First-principles data

(111)-oriented TiGa3 surface [Pm-3m], 11.4 Å film | WC | density of states within about 0.2 eV of the Fermi level: 0.331 states/eV per atom
CoNiAl2 [P21], (100) surface, 13.7 Å film | DFT (LDA) | work function: 4.79 eV
ordered InAl0.5Ga0.5S3 [P1] | DFT (LDA) | hole mass (harmonic mean over directions): 1.248 m_e
(010)-oriented ordered Cd0.75Zn0.25O surface [C2/m], 6.6 Å film | DFT-r2SCAN | surface energy: 1.40 J/m2
Sr2AlGaSi2H2 [Pm] | PET-OMat-S (machine-learned potential) | volume: 19.0 Å³/atom
(100)-oriented ordered AgIn0.5Al0.5Se2 surface [I-4], 9.0 Å film | PBE+D3(BJ) (remark: doubtful: it includes the strain energy of another functional's geometry) | surface energy: 0.80 J/m2
ScCl3, two-dimensional crystal | DFT-PBE | ionization energy: 8.20 eV
(010)-oriented CdSb-type ZnAs surface, 11.0 Å film | BLYP+D3 | surface energy: 0.91 J/m2